Calculated properties

| Compound | Case | Functional | Remark | Change in spin moment of the ferromagnetic slab upon adsorption [μB per molecule] |
|---|---|---|---|---|
| clean cobalt (0001) surface | ordered monolayer of the sulfonic acid C8H18O3S (R-SO3H → RSO3* + ½ H2, R = octyl), packing density 4.76 molecules/nm², 1 per supercell | r2SCAN+rVV10 on rev-vdW-DF2 geometries | not checked against measurements; uncertain by about 0.2 μB | 0.3 |